* monoclinic MoAl5 (space group C2/c, No. 15), Au dopant on an Al site (Au_Al) (next to 10 Al and 2 Mo), sublattice concentration 1/30: HSE06 electronic DOS in a window of about ±0.4 eV centered on the Fermi energy 0.153 states/eV per atom
* orthorhombic NiPdCu4Si2 (space group Cmmm, No. 65): SOGGA electronic DOS in a window of about ±0.4 eV centered on the Fermi energy 0.354 states/eV per atom
* Sr2Pd4GeAs3 (space group C222): HSE12 electronic DOS in a window of about ±0.4 eV centered on the Fermi energy 0.382 states/eV per atom
* monoclinic Hf3Cu4Si4 (space group C2/m, No. 12), neutral interstitial H (H_i), supercell size: 33 atoms: LDA electronic DOS in a window of about ±0.4 eV centered on the Fermi energy 0.384 states/eV per atom
* A15 V3Au (space group Pm-3n, No. 223): vdW-DF3-opt1 electronic DOS in a window of about ±0.4 eV centered on the Fermi energy 1.418 states/eV per atom
* TiSn2PtSe8 (space group P1): r2SCAN+rVV10 electronic DOS in a window of about ±0.4 eV centered on the Fermi energy 0.234 states/eV per atom
* monoclinic ordered Hf0.75Zr0.25PdGe (space group Cm, No. 8): PBEsol electronic DOS in a window of about ±0.4 eV centered on the Fermi energy 0.270 states/eV per atom, excess enthalpy over a mechanical mixture of P63mc ZrPdGe and P63mc HfPdGe -0.624 meV atom⁻¹
* monoclinic La8PtAu2 (space group C2/m, No. 12): PBEsol electronic DOS in a window of about ±0.4 eV centered on the Fermi energy 1.050 states/eV per atom, Voigt–Reuss–Hill shear modulus 16.16 GPa, isotropic Young's modulus in the Voigt–Reuss–Hill (VRH) scheme 43.44 GPa, ν_VRH 0.344, polycrystalline longitudinal sound velocity 2.769 km/s, polycrystalline shear wave velocity 1.350 km/s
* tetragonal AuAg2In (space group P4/mmm, No. 123), neutral Au monovacancy (V_Au), supercell size: 32 atoms: r2SCAN electronic DOS in a window of about ±0.4 eV centered on the Fermi energy 0.308 states/eV per atom
* monoclinic Mg5Rh6Cu (space group C2/m, No. 12), Pd dopant on a Rh site (Pd_Rh) (next to 2 Cu, 6 Mg and 6 Rh), sublattice concentration 1/12: PBEsol electronic DOS in a window of about ±0.4 eV centered on the Fermi energy 0.840 states/eV per atom
* orthorhombic TiTaNi2Si2 (space group Amm2, No. 38), neutral Si monovacancy (V_Si) (14-fold site), supercell size: 24 atoms: optB86b-vdW electronic DOS in a window of about ±0.4 eV centered on the Fermi energy 0.685 states/eV per atom
* tetragonal La2AgAu3Sn4 (space group P-4m2, No. 115), neutral La monovacancy (V_La), supercell size: 30 atoms: r2SCAN+SOC electronic DOS in a window of about ±0.4 eV centered on the Fermi energy 0.386 states/eV per atom
* Ti2Pt9In (space group P4/mmm), neutral Pt vacancy (site 2 of 4), 24-atom cell: r2SCAN electronic DOS in a window of about ±0.4 eV centered on the Fermi energy 0.388 states/eV per atom
* rhombohedral Sr2PdZnAl6 (space group R-3, No. 148), Si dopant on an Al site (Si_Al), sublattice concentration 1/24: r2SCAN+SOC electronic DOS in a window of about ±0.4 eV centered on the Fermi energy 0.277 states/eV per atom
* orthorhombic MgMo2O5 (space group Cmcm, No. 63): BEEF-vdW (remark: doubtful: the cell's symmetry or starting geometry may have kept it from a lower structure) electronic DOS in a window of about ±0.4 eV centered on the Fermi energy 0.484 states/eV per atom
* tetragonal Ta2Se (space group P4/nmm, No. 129), Ge dopant on a Ta site (Ge_Ta) (13-fold site), doped with 12.5% germanium: HSE06+D3(BJ) electronic DOS in a window of about ±0.4 eV centered on the Fermi energy 0.375 states/eV per atom
* tetragonal BaMg4Ge3 (space group P4/mmm, No. 123), neutral Mg monovacancy (V_Mg), supercell size: 32 atoms: optB88-vdW electronic DOS in a window of about ±0.4 eV centered on the Fermi energy 0.233 states/eV per atom
* Ba3Pt4Zn7 (space group P-1), neutral Zn-on-Pt antisite (7-fold site), 28-atom cell: LDA electronic DOS in a window of about ±0.4 eV centered on the Fermi energy 0.433 states/eV per atom
* monoclinic ScCu5Ga7 (space group Cm, No. 8), Zn dopant on a Ga site (Zn_Ga) (next to 4 Cu, 9 Ga and 1 Sc), sublattice concentration 1/14: PBEsol electronic DOS in a window of about ±0.4 eV centered on the Fermi energy 0.261 states/eV per atom
* ThCr2Si2-type LaCo2Si2 (space group I4/mmm, No. 139), Ni dopant on a Co site (Ni_Co), sublattice concentration 1/10: PBEsol electronic DOS in a window of about ±0.4 eV centered on the Fermi energy 0.823 states/eV per atom, electron spin polarization in an energy window around E_F 1.34 %, total spin moment m_s of the cell 0.448 μB, maximum spin magnetic moment on a single atom 0.072 μB
* trigonal Ag3Al5 (space group P3m1, No. 156), Zn dopant on an Al site (Zn_Al) (site 6 of 10), doped with 10% zinc: WC electronic DOS in a window of about ±0.4 eV centered on the Fermi energy 0.349 states/eV per atom
* orthorhombic W9Sn2Pt16 (space group Immm, No. 71), pair in the close arrangement: HSE06 electronic DOS in a window of about ±0.4 eV centered on the Fermi energy 0.417 states/eV per atom
* orthorhombic Sc7Te (space group Cmcm, No. 63), Se dopant on a Te site (Se_Te), sublattice concentration 1/4: HSE06 electronic DOS in a window of about ±0.4 eV centered on the Fermi energy 0.853 states/eV per atom
* orthorhombic ordered In0.5Ga1.5NAs (space group Cmm2, No. 35), neutral Ga monovacancy (V_Ga) (site 1 of 2), supercell size: 32 atoms: HSE06 electronic DOS in a window of about ±0.4 eV centered on the Fermi energy 0.084 states/eV per atom